First-principles data

gallium aluminum nitride (GaAl7N8) [Cm], erbium at the aluminum position, atomically ordered alloy, substitution at the 2a Wyckoff site, 4 neighbouring N atoms, average site–N distance 1.90 Å; DD-RSH-CAM (remark: 4f levels left out); (+1/0) CTL above the VBM: 0.71 eV; (+1/0) CTL below the CBM: 5.28 eV
monoclinic HfO2, oxygen–hafnium divacancy (Vac_O–Vac_Hf), O site in a shell of 3 Hf, mean radius 2.08 Å, charge states -1 and -2 with net moments of 1 μB and 0 μB respectively; DD-r2SCAN (remark: one charge is never the lowest (negative U)); (-1/-2) CTL above the VBM: 2.01 eV; (-1/-2) CTL below the CBM: 4.57 eV
Si, carbon–aluminum defect pair (C_i–Al_Si), total magnetic moment 1 μB for q = 0 and 0 μB for q = -1, metastable configuration at q = 0; HISS (remark: this method missed its lab check); (0/-1) CTL above the VBM: 0.87 eV; (0/-1) CTL below the CBM: 0.55 eV
a vacancy of Mo beside O on Se's site in free-standing monolayer 2H-MoSe2; rev-vdW-DF2 (remark: such values missed their lab check); (-1/-2) CTL above the VBM: 1.78 eV; (-1/-2) CTL below the CBM: -0.28 eV; ε(-1/-2) vs. vacuum: -3.76 eV
monoclinic ZrO2, palladium at the zirconium position, total magnetic moment 1 μB for q = -1 and 0 μB for q = -2, metastable configuration at q = -1; r2SCAN meta-GGA (remark: this method missed its lab check); (-1/-2) CTL above the VBM: 1.36 eV; (-1/-2) CTL below the CBM: 2.79 eV
calcium fluoride (CaF2) [Fm-3m], niobium at the calcium position; G0W0 from r2SCAN + r2SCAN relaxation energies (remark: less sure for a partly filled d or f shell; an unsure finite-size correction; the host's gap may be too narrow; not converged with the cell's size; not checked against measurements); (+3/+2) CTL above the VBM: 4.54 eV
Al4Sb3As [P-43m], boron at the antimony position, atomically ordered alloy; DD-RSH-CAM (remark: not converged with the cell's size; spin-orbit coupling matters here, and is left out); (-1/-2) CTL above the VBM: 0.39 eV; (-1/-2) CTL below the CBM: 1.08 eV
adatom of vanadium on free-standing monolayer 2H-WS2; HSE06 hybrid DFT (remark: the carrier is lower when delocalised; such values missed their lab check); (0/-1) CTL above the VBM: 2.83 eV; (0/-1) CTL below the CBM: -0.47 eV; ε(0/-1) vs. vacuum: -3.28 eV